Calculated properties

formula	case	method	remark	result
Si-rich hydrogenated amorphous silicon nitride (a-SiN:H, 13 at.% H, Si52N56H16 supercell)	reaction Si-H + HBr → Si-Br + H2 of one molecule with one Si-H bond, 1.48 Å bond taken as typical, attacked Si (1 H, 2 N, 1 Si), leaving H (1 Si)	r2SCAN+rVV10	the glass is a bond-switching model; other bonds change too; the molecule is no longer intact at the start	zero-point shift in the energy of the molecular precursor state at the bond (free gas and empty glass as reference) 0.15 eV
amorphous CaMgSi2O6 network	reaction Ca-O + NH3 → Ca-NH2 + H-O of one molecule with one Ca-O bond, for one 2.38 Å bond chosen for a low-energy transition state, attacked Ca bonded to 5 O, leaving O bonded to 1 Si and 3 Ca at 112°, 118° and 136° to that bond	r2SCAN+rVV10	a learned potential made the glass; other bonds change too	zero-point shift in the energy of the molecular precursor state at the bond (free gas and empty glass as reference) 0.14 eV; zero-point vibrational energy (ZPVE) correction to the saddle-point energy relative to the free molecule and the gas-free glass 0.05 eV; ZPVE contribution to the reaction energy ΔEr (w.r.t. the gas-phase reactant and guest-free glass) 0.09 eV
amorphous La2Si2O7 network	reaction La-O + H2 → La-H + H-O of one molecule with one La-O bond, at one 2.36 Å bond selected for low transition-state and product energies, attacked La coordinated by 7 O, leaving O by 3 La, La–O–La angles of 109° and 110° to the breaking bond	r2SCAN+rVV10	a learned potential made the glass	zero-point shift in the energy of the molecular precursor state at the bond (free gas and empty glass as reference) 0.16 eV
amorphous Ga2O3	reaction Ga-O + NH3 → Ga-NH2 + H-O of one molecule with one Ga-O bond, at one 2.01 Å bond picked as typical, with the attacked Ga bonded to 6 O, and the leaving O to 3 Ga at angles of 112° and 136° to the bond	r2SCAN+rVV10	a learned potential made the glass; other bonds change too; includes a lasting rearrangement of the glass	zero-point shift in the energy of the molecular precursor state at the bond (free gas and empty glass as reference) 0.19 eV; ZPVE contribution to the reaction energy ΔEr (w.r.t. the gas-phase reactant and guest-free glass) 0.13 eV
amorphous GeS2 network	reaction Ge-S + HCl → Ge-Cl + H-S of one molecule with one Ge-S bond, one representative site, d(Ge–S) = 2.21 Å, ∠Ge–S–Ge = 98°, attacked Ge bound to 4 S, leaving S to 2 Ge	r2SCAN+rVV10	a learned potential made the glass	zero-point shift in the energy of the molecular precursor state at the bond (free gas and empty glass as reference) 0.05 eV
amorphous InGaZnO4	reaction Ga-O + NH3 → Ga-NH2 + H-O of one molecule with one Ga-O bond, at one 2 Å bond picked for a low transition state, with the attacked Ga bonded to 5 O, and the leaving O to 2 Ga and 2 In at angles of 93°, 100° and 121° to the bond	r2SCAN+rVV10	a learned potential made the glass; other bonds change too	zero-point shift in the energy of the molecular precursor state at the bond (free gas and empty glass as reference) 0.14 eV